Calculations on an O atom (of a hydroxyl; neighbours In at 2.09 Å (which has 5 O), Zn at 2.09 Å (4 O), In at 2.27 Å (6 O); H at 1.001 Å; 1.0 Å from the defect) at interstitial H (charge +1; as a hydroxyl; nearest metals In at 2.4 Å, In at 2.7 Å, Zn at 2.8 Å, Ga at 2.8 Å and In at 2.9 Å) in am-InGaZnO4 with LAK with a full core hole on r²SCAN geometries (remark: such values missed their lab check; a learned potential made the glass) yield a shift of the onset of the O K-edge absorption (relative to the same atom without the defect) of 2.15 eV and a shift of the centroid of the O K-edge absorption (relative to the same atom without the defect) of 0.99 eV.
Calculations on an O atom (neighbours Ga at 1.82 Å (which has 4 O), In at 2.08 Å (5 O), In at 2.23 Å (6 O); 3.39 Å from the defect) at an O vacancy (charge 0; the missing O was bonded to 3 In and 1 Zn; nearest metals Zn at 1.7 Å, In at 1.8 Å, In at 2.2 Å, In at 2.6 Å and Zn at 3.5 Å) in amorphous mixed oxide of indium, gallium and zinc in the atomic proportions 2:1:1 with r²SCAN with half a core hole (remark: such values missed their lab check; a learned potential made the glass) yield a shift of the onset of the O K-edge absorption (relative to the same atom without the defect) of -0.49 eV and a shift of the centroid of the O K-edge absorption (relative to the same atom without the defect) of 0.02 eV.
Calculations on an O atom (neighbours Ga at 1.85 Å (which has 4 O), Zn at 1.95 Å (4 O), In at 2.09 Å (4 O); 3.35 Å from the defect) at an O vacancy (charge 0; the missing O was bonded to 1 In, 2 Ga and 1 Zn; nearest metals Ga at 1.6 Å, In at 1.6 Å, Zn at 1.9 Å, Ga at 3.2 Å and Ga at 3.2 Å) in amorphous In-Ga-Zn oxide (In:Ga:Zn = 1:2:1) with r²SCAN with a full core hole (remark: such values missed their lab check; a learned potential made the glass; includes a lasting rearrangement of the glass) yield a shift of the onset of the O K-edge absorption (relative to the same atom without the defect) of -0.15 eV and a shift of the centroid of the O K-edge absorption (relative to the same atom without the defect) of 0.16 eV.
With LAK with a full core hole on r²SCAN geometries, we obtain for an O atom (neighbours Zn at 1.96 Å (which has 4 O), In at 2.08 Å (5 O), In at 2.09 Å (6 O); 3.01 Å from the defect) at an O vacancy (charge 0; the missing O was bonded to 1 In and 2 Ga; nearest metals Ga at 1.6 Å, Ga at 1.6 Å, In at 2.7 Å, Ga at 3.2 Å and Zn at 3.3 Å) in amorphous mixed oxide of indium, gallium and zinc in the atomic proportions 2:1:2 (remark: such values missed their lab check; a learned potential made the glass) a shift of the onset of the O K-edge absorption (relative to the same atom without the defect) of -0.15 eV and a shift of the centroid of the O K-edge absorption (relative to the same atom without the defect) of 0.08 eV.